DFT results

niobium metal (Nb) | DFT-r2SCAN | calculated bandgap energy: 0.0 eV; vs lab value: band gap = 0 eV (a metal, no gap)
MgScCu [P-62m, hexagonal] | MACE-MPA-0 (machine-learned potential) | formation energy per atom: -0.2 eV atom⁻¹
zinc-blende mercuric selenide, -3% biaxial strain parallel to (111) | DFT-r2SCAN | E_strain: 13.49 meV per atom | mean biaxial stress (tension positive): -2.395 GPa
MgZn3Zr4Bi4 [I4mm] | DFT-PBEsol | isotropic aggregate VP: 3.659 km/s | transverse acoustic velocity vT in polycrystalline form: 1.994 km/s | ΘD (elastic): 234.5 K